Calculated properties

Formula & Symmetry & Functional & Sliding energy barrier [meV/Å²] & Sliding energy barrier (higher value if there are two interlayer gaps) [meV/Å²] \\
\hline
trigonal Na$_2$Ta$_3$N$_4$ & P$\bar{3}$m1 & r²SCAN+rVV10 & 0.40 & 0.40 \\